PBE0-D3(BJ)//ωB97X-D3(BJ) predicts that the gas-phase ion-pair formation e⁻ + HfCl2(OH)2 → HfCl(OH)2⁺ + Cl⁻ + e⁻ (remark: not checked against measurements) has a thermochemical onset at 0 K of 8.62 eV.

r2SCAN+rVV10 predicts that (Ta, N) co-doped anatase TiO2 (1 Ta_Ti + 1 N_O in 8 f.u.) (lowest-energy arrangement identified, unstressed, Cm, a ≤ b in the ideal anatase setting) (remark: this method missed its lab check) has a soft TO mode frequency for E ∥ a of 249 cm^-1, a soft-mode frequency along the b axis of 238 cm^-1, a wavenumber of the soft transverse optical phonon polarised along c of 325 cm^-1, a soft-mode share of the a-axis lattice permittivity of 0.59, a soft-mode fraction of the ionic dielectric constant along b of 0.53 and a fraction of the c-axis ionic permittivity due to the soft mode of 0.45.

RPBE//rev-vdW-DF2 predicts that the reaction SiC* → C* + Si* on Ni-terminated δ-Ni2Si(100) (axes b < a < c) (remark: the surface itself rearranges) has an activation energy (Ea) relative to the adsorbed reactant state of 0.33 eV.

HSE06 on r2SCAN+rVV10 geometries predicts that anatase TiO2 co-doped with 1 Be and 2 Ta on Ti sites per 16 formula units (most stable configuration found, fully relaxed cell, P1 symmetry) (remark: not checked against measurements) has a calculated Eg of 3.71 eV.

rev-vdW-DF2//r2SCAN+rVV10 gives the reaction Ru(tmm)(CO)3 → Ru(tmm)(CO)2* + CO (Ru(tmm)(CO)3 = tricarbonyl(trimethylenemethane)ruthenium) on amorphous MoO3 with 4.1 OH per nm² (a model of molybdenum's native oxide) (1.46 nm² cell) (remark: r2SCAN+rVV10 missed its lab check on barriers; a lower path may exist; its electronic state is in doubt; may be too low, as electrons probably enter the slab's coarsely sampled conduction band; one patch of a glass that a learned potential made) an activation barrier from the adsorbed state of 1.87 eV and a ΔETS (vs. separated reactants) of 1.21 eV.

r2SCAN+rVV10 gives Al substituting for Hf at the 180° domain wall on (100) in ferroelectric orthorhombic (Pca2_1) HfO2 (with the tetragonal pattern reversed and the polar layers in register, charge -1, defect at (0, 0, 0) of the non-polar parent's cell, one defect per 51 Å² of wall, wall moving with oxygen crossing the cation plane) (remark: not checked against measurements; the wall slides freely from some places; uncorrected for its images' field, which can attract the wall) an overall barrier to wall passage through the defect, lower-barrier direction of 0.394 eV and an Ea for domain-wall motion past the defect (overall, hard direction) of 0.540 eV.

r2SCAN+rVV10 gives a Pca2_1 ZrO2 (010) slab in vacuum (8 cation layers) (polar axis [001], H2O-covered surfaces (2 H2O/27 Å² each)) (remark: not checked against measurements) a Δd_1,2/d_bulk (cation layers counted from the surface, average of both surfaces) of -1.5 %, a Δd_2,3/d_bulk (cation layers counted from the surface, average of both surfaces) of 0.1 %, a Δd_3,4/d_bulk (cation layers counted from the surface, average of both surfaces) of -0.1 % and a Δd_4,5/d_bulk (cation layers counted from the surface, average of both surfaces) of 0.1 %.

HSE06 on r2SCAN geometries gives an In atom (bonded to 6 O; 3.88 Å from the defect) at an O vacancy (charge +2; the missing O was bonded to 3 In; nearest metals In at 2.2 Å, In at 2.3 Å, In at 2.6 Å, Ga at 3.3 Å and Zn at 3.7 Å) in a-InGaZnO4 at a low density of 4.75 g/cm³ (remark: such values missed their lab check, which had only other elements; a learned potential made the glass; includes a lasting rearrangement of the glass) a ¹¹⁵In quadrupole coupling C_Q (eQV_zz/h) of -238 MHz.

r2SCAN-D4//ωB97X-D3(BJ) gives gaseous SiF2ClBr (name: bromochlorodifluorosilane) an AIE of 11.09 eV.

transition-state theory on r2SCAN+rVV10 (no better than guessing on published processes) gives the initial uptake of bis(ethylbenzene)molybdenum after the inhibitor acetic acid (100 Pa; a layer with a one-molecule gap in each cell wherever it stays) on bare W(110) vs. amorphous Si3N4 (4.3 nm⁻² NH2, 4.3 nm⁻² NH) (precursor gas at 10 Pa) (remark: this method missed its lab check on sticking probabilities; first steps on ideal surfaces, not a film's selectivity; one patch of a glass that a learned potential made; the slab has a lower form; this approach missed its lab check on selectivity; uptake on Si3N4 is rough; uptake on W(110) is rough) a log10(R_W(110)/R_Si3N4) for uptake at 150 °C of -0.9, a log10(R_W(110)/R_Si3N4) for uptake at 250 °C of -0.7 and a log10(R_W(110)/R_Si3N4) for uptake at 350 °C of -0.6.

HISS + one-dimensional multiphonon theory with HSE06 coupling predicts that the H(i)–Ge(Si) complex in diamond cubic Si (Fd-3m) (total magnetization (μB): 1 for q = 0, 0 for q = -1, metastable minimum for q = 0) (remark: one charge is never the lowest (negative U); other routes probably dominate; such values missed their lab check badly, and real capture can be far faster) has an electron-capture cross section of the 0 charge state at 300 K, direct multiphonon process of 1e-22 cm².

r2SCAN+rVV10 predicts that polar orthorhombic (Pca21) HfO2 with Al on 6.25% of the cation sites and compensating vacancies on 1.56% of the O sites ((001) film at +1% biaxial strain, one quasi-random Hf30Al2O63 cell) has a mass density of 9.992 g/cm^3 and an effective polar phonon wavenumber of 286 cm^-1.

HSE06 predicts that interstitial O in amorphous In-Ga oxide (In:Ga = 1:1) (at a site where it rests at charge 0 as a peroxide ion, with O bonded to Ga at 1.92 Å, Ga at 2.08 Å, In at 2.56 Å, and O bonded to Ga at 2.07 Å, In at 2.12 Å) (remark: a learned potential made the glass; not checked against measurements, and a related check on crystals missed; the RPA puts such levels lower in energy; one site in one model) has a transition level ε(0/2-) measured down from the CBM of 0.71 eV.

transition-state theory on HSE06-D3(BJ)//r2SCAN+rVV10 predicts that the reaction N-H* + MoCl5 → N-MoCl4* + HCl on NH2-terminated α-cristobalite SiO2(101) (4.9 NH2/nm²) (1.63 nm² surface unit cell, gas-phase pressure of 10 Pa) (remark: r2SCAN+rVV10 missed its lab check on sticking probabilities; the adsorbed by-product has given its proton to another atom; the slab has a lower form; the surface is metastable, as it has a lower form) has a base-10 logarithm of the per-site net rate in s⁻¹ at 150 °C, assuming no competing reactions of 4.2, a base-10 logarithm of the per-site net rate in s⁻¹ at 250 °C, assuming no competing reactions of 4.1, a base-10 logarithm of the per-site net rate in s⁻¹ at 350 °C, assuming no competing reactions of 4.1 and a base-10 logarithm of the per-site net rate in s⁻¹ at 450 °C, assuming no competing reactions of 4.1.

r2SCAN gives tetragonal (P42/nmc) HfO2 with uncompensated vacancies on 3.12% of the O sites (clamped to the polar phase's (111) plane at +2% biaxial strain, in its own lowest orientation, Hf32O62 cell) (remark: not checked against measurements; the tetragonal cell is distorted, and is tetragonal only on average) a shortest pseudocubic lattice parameter of 5.078 Å, an intermediate edge length of the pseudocubic cell of 5.089 Å and a longest cell edge in the pseudocubic setting of 5.234 Å.

r2SCAN predicts that vanadium in an interstitial position in zincblende Si0.5Ge0.5 (alloy with ordered site occupancy, spin-only moment 4 μ_B at charge state +1, 3 μ_B at charge state 0, higher-energy metastable configuration at charge state 0) (remark: a lower electronic state was found; such energies were too low in their lab check) has a vertical photoionization energy for electron emission from charge state 0 of 0.08 eV and a vertical optical emission energy, defect to valence band, charge 0 before capture of 0.69 eV.